Computed values

RuMnTiHf in F-43m was studied in DFT-r2SCAN, where its nearest neighbours (Hf–Mn) equals 2.71 Å, its nearest neighbours (Hf–Ru) equals 2.71 Å and its nearest neighbours (Ti–Mn) equals 2.71 Å.
Within DFT-r2SCAN, ordered ScSb0.75As0.25 in Cmmm is found to have a nearest neighbours (Sc–As) of 2.81 Å and a nearest neighbours (Sc–Sb) of 2.89 Å.
Y2CoGe4 in Amm2 was studied in DFT-r2SCAN, where its nearest neighbours (Co–Ge) equals 2.28 Å, its nearest neighbours (Ge–Ge) equals 2.58 Å and its nearest neighbours (Y–Ge) equals 2.99 Å.
Within DFT-r2SCAN, Mn3Tl2S6 in C2/m is found to have a nearest neighbours (Mn–S) of 2.41 Å and a nearest neighbours (Tl–S) of 3.14 Å.
PdCuY2O6 in P2_1/c was studied in r²SCAN+U, where its nearest neighbours (Cu–O) equals 1.93 Å, its nearest neighbours (Pd–O) equals 2.00 Å and its nearest neighbours (Y–O) equals 2.26 Å.
Within DFT-r2SCAN, Ir2MgGe in Fm-3m is found to have a nearest neighbours (Ir–Ge) of 2.64 Å and a nearest neighbours (Mg–Ir) of 2.64 Å.
CeSi (cerium monosilicide) in Pnma was studied in DFT-r2SCAN, where its nearest neighbours (Si–Si) equals 2.47 Å and its nearest neighbours (Ce–Si) equals 3.09 Å.
Within DFT-r2SCAN, filled skutterudite Pt4UGe12 is found to have a nearest neighbours (Pt–Ge) of 2.49 Å and a nearest neighbours (U–Ge) of 3.31 Å.
PdY4PSe2 in P2/m was studied in DFT-r2SCAN, where its nearest neighbours (Y–P) equals 2.80 Å, its nearest neighbours (Y–Pd) equals 2.83 Å and its nearest neighbours (Y–Se) equals 2.92 Å.
Within DFT-r2SCAN, NaPbTi2O6 in C2/c is found to have a nearest neighbours (Ti–O) of 1.76 Å, a nearest neighbours (Pb–O) of 2.26 Å and a nearest neighbours (Na–O) of 2.40 Å.
Within r²SCAN+rVV10, HfIn2I2Cl4 in C2/m is found to have a nearest neighbours (Hf–Cl) of 2.44 Å, a nearest neighbours (Hf–I) of 2.85 Å and a nearest neighbours (In–Cl) of 3.17 Å.
Within DFT-r2SCAN, EuCo2Ga8 in Pbam is found to have a nearest neighbours (Co–Ga) of 2.31 Å and a nearest neighbours (Eu–Ga) of 3.07 Å.